{"formula": "4H-SiC", "sg": "P63mc", "case": "Ba on Si's site, 4H polytype, quasi-cubic (k) Si site, charge -2, no free-carrier scattering, 1e20 defects/cm³, 300 K, relaxation-time approximation", "xc": "r2SCAN + T-matrix and Boltzmann transport", "remark": "this method missed its lab check on dopants that give free carriers; the defect's scattering is probably a little low", "50% accumulation frequency of the lattice thermal conductivity [THz]": 4.6, "phonon MFP at 50% thermal conductivity accumulation [nm]": 160}